{"compound": "MoSi2-type Au2Al", "space_group": "I4/mmm", "system": "(100) surface, 6.7 Å film", "method": "HSE06", "work function Φ [eV]": 4.30}
{"compound": "ε-FeSi-type nickel monosilicide", "system": "palladium-for-silicon substitution, 1 of 16 replaced", "method": "LDA", "electronic density of states near the Fermi level (within about 0.4 eV) [states/eV per atom]": 0.334}
{"compound": "hexagonal B2In3Rh6Sn2", "space_group": "#189", "system": "neutral tin-on-indium antisite defect, 26-atom supercell, referenced to the pure elements", "method": "r2SCAN+SOC", "remark": "doubtful: it includes the strain energy of another functional's geometry", "formation energy [eV]": -0.16}
{"compound": "YAlNb2O8", "space_group": "C2", "method": "vdW-DF-cx", "remark": "doubtful", "hole effective mass (harmonic mean over directions) [m_0]": 2.416}
{"compound": "trigonal N5TaTi2W2", "space_group": "#156", "system": "neutral oxygen interstitial defect, 40-atom supercell, referenced to the pure elements", "method": "GGA-PBEsol", "formation energy [eV]": 0.36}
{"compound": "InGa7Te3Se5", "space_group": "P3m1", "system": "Sn substituting for Ga (site 3 of 7), 1 in 21", "method": "HSE06+D3(BJ)", "remark": "doubtful", "net μ_spin per cell [μB]": 1}
{"compound": "monoclinic Mo3S2Se4", "space_group": "#8", "system": "two-dimensional structure, 1 ML", "method": "rVV10", "cleaving energy [J/m2]": 0.47}
{"compound": "orthorhombic GePtYb", "space_group": "#62", "system": "(010)-oriented surface, 6.5 Å thick layer", "method": "HISS", "remark": "doubtful: it includes the strain energy of another functional's geometry", "surface energy [J/m2]": 1.21}
{"compound": "tetragonal Ge2LaRu2", "space_group": "#139", "method": "LDA", "remark": "doubtful: it includes the strain energy of another functional's geometry", "formation enthalpy [eV atom⁻¹]": -0.66}
{"compound": "B11 TiAu", "space_group": "P4/nmm", "method": "r2SCAN+SOC", "electronic density of states near the Fermi level (within about 0.4 eV) [states/eV per atom]": 0.537}
{"compound": "hexagonal AsSe3Ti3", "space_group": "#176", "method": "HSE06", "electronic density of states near the Fermi level (within about 0.4 eV) [states/eV per atom]": 0.494}
{"compound": "Ca2CuFeO3S", "system": "thin (100)-oriented layer, around 8 angstroms thick, outermost iron swapped out for manganese", "method": "GGA-PBEsol", "average nearest-neighbor distance ⟨dNN⟩ [Å]": 2.069, "geometric thickness (center to center of the outermost atoms) [Å]": 6.153, "substituent–host nearest-neighbor distance in the film [Å]": 1.795}